Calculated properties

Compound  Space group  System  Method  Remark  Result
a-InGaZnO (In:Ga:Zn = 2:1:1)  -  O vacancy holding one H (charge 0; as H on metal; the missing O was bonded to 3 In and 1 Zn; nearest metals In at 1.8 Å, Zn at 2.1 Å, In at 2.2 Å, In at 2.4 Å and Ga at 3.3 Å)  HSE06 on r2SCAN geometries  not checked against measurements; a learned potential made the glass; it may ionize in a larger cell; this form is never the stable one in HSE06  overall ESR hyperfine broadening from In, Ga and H nuclei (standard deviation σ) 271.2 mT; residual In, Ga and H hyperfine-induced ESR width without the dominant nucleus (SD of the full spectrum about its centre) 175.8 mT; spin participation ratio (as a fraction of a cell of about 170 atoms) 0.049
Cl substitution for Si at the (110) TB in MnP-type NiSi  -  one solute per 0.68 nm² of boundary area  PBEsol  not checked against measurements; the fracture surfaces are metastable  free-surface minus interface segregation energy per solute atom (Rice-Wang, negative = embrittling), with the solute at its as-cleaved surface site -2.87 eV
amorphous SiO2 surface with an OH density of 4.1 nm⁻²  -  HfCl4 adsorbed on a full inhibitor layer of butyltrihydroxysilane (bound by Si(nBu)(OH)3 + H* → SiC4H11O2* + H2O; 2.8 per nm²), less one molecule per cell,, 1.45 nm² surface unit cell, gas-phase pressure of 10 Pa  transition-state theory on r2SCAN+rVV10  not checked against measurements; one patch of a glass that a learned potential made; the slab has a lower form; with estimated vibrations  lg θ_eq for molecular adsorption at 250 °C, with no reactions considered 0.0
clean (111) surface of copper  -  C atom (bonded to H and 2 C; one of 4 alike) of intact adsorbed MgCp2, 1.14 nm⁻² coverage  r2SCAN on r2SCAN+rVV10 geometries  partly dissociated, with a bond stretched by over 18%; at best metastable, as a reacted form is lower  ground-state Bader charge of C -0.09 e; q_Bader(C) with the core hole (hole charge included) -1.24 e; change in adsorbate Bader electron population from the ground state to the core-hole state (overestimates electron transfer) 0.57; full span of initial-state C 1s XPS shifts within the set of like atoms (highest − lowest) 0.05 eV
the reaction SiH2F* → SiH2* + F* on Si/Ti-terminated C54-TiSi2(131) (axes a < b < c)  -  -  rev-vdW-DF2  this method missed its lab check  activation energy from the adsorbed reactant 0.06 eV
CHICO* → CICO* + H* on Ru(0001)  -  -  rev-vdW-DF2  this method missed its lab check; probably too high; only an estimate, as no saddle converged; further bonds break past the saddle; the top lies below the separated reactants or products  activation energy from the adsorbed reactant 0.78 eV; E_a,app (from the gas-phase reactant) -2.54 eV
MFM capacitor at 0 V (ferroelectric: Pca21 Hf0.5Zr0.5O2 (001), both electrodes: Si-terminated MoSi2 (001))  -  8 cation planes thick, ordered alloy, tetragonal MoSi2 strained to fit the film, abrupt single-domain model, polarization counted from cubic fluorite, polarized from bottom to top, with one O moved from the film's outermost layer into the electrode at the top interface, one per 53 Å², neutral cell, planes counted from the interface that the polarization points away from  r2SCAN+rVV10  not checked against measurements  average atoms-in-molecules (AIM) charge per cation in cation layer 1 2.54 e; average atoms-in-molecules (AIM) charge per cation in cation layer 2 2.67 e; average atoms-in-molecules (AIM) charge per cation in cation layer 3 2.67 e; average atoms-in-molecules (AIM) charge per cation in cation layer 4 2.67 e; average atoms-in-molecules (AIM) charge per cation in cation layer 5 2.67 e; average atoms-in-molecules (AIM) charge per cation in cation layer 6 2.67 e
gaseous CH3B(CH3)SiH3  -  -  ωB97X-D3(BJ)  -  μ 1.39 D
a single Ir adatom at an A step (with a square microfacet), with In in every second site of its edge, of Ir(111)  -  -  r2SCAN+rVV10  the adatom is metastable, as it's lower once it enters or rearranges the surface; the added element's arrangement is assumed  ΔE(terrace → step foot) -1.522 eV
TiAl3  I4/mmm  Au on Al's site, the lowest of the inequivalent sites, rich limits set by the pure elements or spontaneous vacancies, ignoring other compounds  optB86b-vdW on r2SCAN geometries  not checked against measurements  defect formation energy of dissolved Au, Ti-rich chemical potentials, bulk Au reference -0.43 eV; defect formation energy of dissolved Au, Al-rich chemical potentials, bulk Au reference 0.10 eV
otherwise H-covered Si(001)-2×1  -  reaction Si2H6(g) → SiH3* + SiH3* (dissociative adsorption) at the two atoms of one dimer (bare Si and bare Si), 2.36 nm² cell  transition-state theory on rev-vdW-DF2//r2SCAN+rVV10  r2SCAN+rVV10 missed its lab check on barriers  log₁₀ of the first-order rate constant for reaction from the adsorbed state, in s⁻¹, at 800 °C 10.7; log₁₀ of the first-order rate constant for reaction from the adsorbed state, in s⁻¹, at 1000 °C 11.1
gas-phase reaction InH2(OH) → InH + H2O  -  -  transition-state theory on r2SCAN-D4//PBE0-D3(BJ)  not checked against measurements  log10 of the HPL rate constant k∞ in s⁻¹ at 200 °C -5.5; log10 of the HPL rate constant k∞ in s⁻¹ at 300 °C -2.1; log10 of the HPL rate constant k∞ in s⁻¹ at 400 °C 0.2